First-principles data

formula; space group; case; functional; remark; total magnetic moment per atom [μB per atom]
CaCoF4(101) slab; I4_1/a; 9.4 Å film; PBEsol+U; -; 0.50
CoPd; -; (0001) film, about 8 Å thick ({111} on the underlying cubic axes); DFT-HSE06; doubtful: the run may have ended in a false, metastable or unconverged electronic or spin state; 1.19
YNiF5; C2/c; (110) surface, 10.1 Å film; DFT-r2SCAN; not the ground state; 0.29
MnFePdNi(11-20) slab; P3m1; 7.7 Å film; DFT-HSE06; -; 2.01
Fe2PtNi; I-4m2; (100) surface, 7.3 Å film; vdW-DF2; -; 1.71
MoNi8; I4/mmm; (100) surface, 7.4 Å film; DFT-HSE06; -; 0.64
Ca2MnBr6; C2/m; -; rVV10; -; 0.56
HfFeRhAl; -; (110) film, about 9 Å thick, with Ga for the outermost Al; DFT-r2SCAN; -; 0.24
CaCoNiGe2(100) slab; I-4m2; 4.0 Å film; DFT-PBEsol; -; 0.00
Co3NiSiGe; Pmn2_1; -; SOGGA; -; 0.26
YbGd2In3; P-3m1; -; DFT-r2SCAN; 4f moments left out; 2.46
Co4Cu(101) slab; I4/m; 8.9 Å film; GAM; -; 1.47